DFT results

According to r2SCAN+rVV10, the band of the O-H stretch of hydrogen-bonded OH bonded to Si (one mode per cell) at the reacting site after the step O-Ru(C5H5)* + H2O + H2O → O-Ru(OH)* + CpH + H2O (earlier: RuCp2 binds at O-H and loses Cp as CpH) on Q³ α-cristobalite SiO₂(101) surface (4.9 SiOH nm⁻²) (simulation cell of 1.6 nm²) (remark: such values missed their lab check in r2SCAN+rVV10; the product may have lower forms) has a harmonic vibrational wavenumber ν̃ of 3307 cm⁻¹ and an ω_harm (D in place of H) of 2414 cm⁻¹.